Computed values

CoSi2 (Fm-3m, cubic), Ir solute, rich limits from the elemental reference phases or the onset of spontaneous vacancy formation, neglecting secondary compound phases | RPBE on r2SCAN geometries (remark: the same calculation in r2SCAN missed its lab check; this route is in doubt) | equilibrium activation energy of diffusion by Co vacancies, from its most stable site (Co-rich): 4.90 eV | equilibrium activation energy of diffusion by Si vacancies, from its most stable site (Co-rich): 3.69 eV | equilibrium activation energy of diffusion by Co vacancies, from its most stable site (Si-rich): 3.00 eV | equilibrium activation energy of diffusion by Si vacancies, from its most stable site (Si-rich): 5.51 eV